DFT results

- Co₄SiP₃ (Pm, No. 6): r²SCAN modulus of rigidity 128 GPa, Young's modulus E 320 GPa
- Ca122 (CaFe₂As₂) (I4/mmm, No. 139): r²SCAN modulus of rigidity 23 GPa, Young's modulus E 62 GPa
- MgAg₃Au₂ (R32, No. 155): r²SCAN modulus of rigidity 29 GPa, Young's modulus E 80 GPa
- NaEuTa₂O₆ (Fm3̄m, No. 225): r²SCAN modulus of rigidity 102.8 GPa, Young's modulus E 265 GPa